Crystal & Space group & Theory & Volume per atom [Å³/atom] \\
\hline
In$_2$Ga$_2$BAs$_5$ & Cm, no. 8 & DFT (PBEsol) & 22.5 \\
NaMg$_2$AlS$_4$ & I$\bar{4}$2m, no. 121 & vdW-DF2 & 23.6 \\
ScAuZnAl & F-43m & DFT (PBEsol) & 16.6 \\
Mo$_4$Rh$_5$Zn & P4/mmm, no. 123 & r2SCAN meta-GGA & 14.3 \\